Within HISS, a Si dangling bond (backed by two O and one Si) near the interface of SiO2 on Si(110) (1.4 Å into the amorphous SiO2 from interface 1, total charge 0, reaction: Si-H + HCl → Si-Cl + H2) (remark: one path at one site in one model; not checked against measurements) is found to have an initial-state energy relative to the isolated neutral passivated site and gas-phase HCl of 0.43 eV, a saddle-point energy measured from the neutral passivated site and a gas-phase HCl molecule at infinite separation of 1.91 eV and a ΔE(∞), reactants and products each at infinite separation of -0.28 eV.